DFT results

At the HSE06 hybrid DFT level, interstitial H near the interface of SiO2 on Ge(001) (1.0 Å into the amorphous SiO2 from interface 2, bonded to 1 O at charge +1, bonded to 1 O at charge -1) (remark: one site in one model; includes a wider rearrangement of the stack; the H stays a proton, with its electrons on the stack's own atoms; this method missed its lab check) shows a vertical level above valence band of Ge (charge -1 to 0) of 0.01 eV, a relaxation energy after the vertical transition (charge -1 to 0) of 0.56 eV and a mass-weighted displacement ΔQ between the charge states (0/-1) of 6.9 amu^½ Å.